V2TiMoO8 in Immm, N substituting for O (next to 1 Mo, 1 Ti and 1 V), 1 in 24 | r2SCAN | lattice constant a 5.873 Å | lattice constant b 6.479 Å | lattice constant c 6.569 Å | mean distance from the doped site to its 3 nearest neighbours 1.963 Å | change in volume per atom 0.622 %
TiV6Mn2 in No. 12, (100) surface plane, 17.6 Å thick film | MACE-MPA-0 (machine-learned potential) | surface energy 2.8 J/m2
orthorhombic SmVO3 | MS-PBEl (remark: doubtful) | density of states within about 0.4 eV of the Fermi level 0.918 states/eV per atom | spin polarisation near the Fermi level 38.57 % | largest spin moment on one atom 5.256 μB
Ba2CuAuO4 in No. 123, neutral point defect Cu_i, 32 atoms per supercell, pure elements as reference | HSE06 (remark: doubtful: it includes the strain energy of another functional's geometry) | formation energy -1.8 eV
Be3ZnSeTe3 in No. 25 | B1WC | calculated band gap 2.2 eV
YScIr in No. 189 | LDA | density of states within about 0.2 eV of the Fermi level 1.260 states/eV per atom
TaV2Si6 in C222 | PET-OMAD-S (machine-learned potential) | shear modulus (Hill average) 131.2 GPa | Young's modulus (Hill average) 315.5 GPa | Poisson's ratio (Hill average) 0.203 | longitudinal speed of sound in a polycrystal 7.447 km/s | transverse speed of sound in a polycrystal 4.548 km/s | elastic Debye temperature 633.8 K
A15 Nb3Pt in No. 223, point defect Rh_Pt, 1-in-8 replacement | LDA | density of states within about 0.4 eV of the Fermi level 1.105 states/eV per atom
Ta2WN3 in P31m | PBEsol (remark: doubtful: the cell's symmetry or starting geometry may have kept it from a lower structure) | density of states within about 0.4 eV of the Fermi level 0.511 states/eV per atom
Ba2CoB2O6 in No. 12 | TASK (remark: not the ground state) | calculated band gap 1.2 eV
Ti2Co3Ni in No. 166, point defect Ta_Ti, 1-in-8 replacement | r2SCAN (remark: doubtful: the cells may be in different spin or electronic states, so their differences needn't come from the stated change) | lattice constant a 4.664 Å | lattice constant c 11.95 Å | mean distance from the doped site to its 16 nearest neighbours 2.812 Å | change in volume per atom 4.610 %
InGaSTe in No. 164, 2D sheet, layer number N = 1 | r²SCAN+rVV10 | calculated smallest direct gap 0.407 eV
Pt3Cu4 in R3 | EAM (force field) | shear modulus (Hill average) 44.91 GPa | Young's modulus (Hill average) 124.2 GPa | elastic constant C11 261.1 GPa | elastic constant C12 144.7 GPa | elastic constant C13 125.8 GPa | elastic constant C33 276.6 GPa
Ti4VAl in No. 38 | PET-MAD-S 1.6 (machine-learned potential) (remark: doubtful: the cell and its end members may not have kept one structure) | energy of mixing from V5Al and Ti5Al in the Cmmm structure 50.58 meV/atom
Mg2Cd3SSe4 in No. 44 | vdW-DF2 | calculated widest gap near the Fermi level 1.316 eV | calculated gap between filled and empty levels 1.316 eV
LaPdIn4Ga2 in P4/mmm, neutral H interstitial, 32-atom cell, from the pure elements | r²SCAN+D3(BJ) (remark: doubtful: a label or description may not fit the structure that was computed) | formation energy 0.7 eV